ordered Ga$_{0.125}$Al$_{0.875}$N [Cm, No. 8], H$_{\mathrm{N}}$, an ordered alloy, on the 4b site with 3 Al + 1 Ga neighbours at a mean 1.90 Å | DD-RSH-CAM | nearest-neighbor H-Ga distance (charge state +2) 2.05 angstrom | displacement of H from the lattice site in charge state +2 0.13 angstrom | nearest-neighbor H-Al distance (charge state 0) 1.66 angstrom | displacement of H from the lattice site in charge state 0 1.12 angstrom | nearest-neighbor H-Al distance (charge state -1) 1.71 angstrom | displacement of H from the lattice site in charge state -1 1.17 angstrom
zincblende GaSb, H$_{\mathrm{Sb}}$ | DD-RSH-CAM | nearest-neighbor H-Ga distance (charge state +2) 1.62 angstrom | displacement of H from the lattice site in charge state +2 0.87 angstrom | nearest-neighbor H-Ga distance (charge state 0) 1.61 angstrom | displacement of H from the lattice site in charge state 0 0.99 angstrom | nearest-neighbor H-Ga distance (charge state -2) 1.66 angstrom | displacement of H from the lattice site in charge state -2 1.19 angstrom